Simulation summary

| Compound | Symmetry | Case | Method | Result |
|---|---|---|---|---|
| Ti3Pd2PtIn3 | P-62m | +3.6% uniaxial strain along [0001], other dimensions held | HSE06 | calculated band gap 0.00 eV |
| InCdZn2Ca2Ba | R3m | - | PBEsol | volume 28.7 Å³/atom |